Computed values

Formula	Symmetry	Case	Functional	Mode-averaged relative phonon linewidth ⟨Γ/ω⟩ (HSE06 + BTE, 300 K) [%]	Proportion of lattice thermal conductivity due to interband phonon tunnelling at 300 K (Boltzmann transport, HSE06) [%]
Mg2NiNb2O8	C2/c	temperature: 300	Boltzmann equation in the hybrid HSE06	1.90	12.00
Ca2V3O8	C2/m	temperature: 300	Boltzmann equation in the hybrid HSE06	4.16	12.45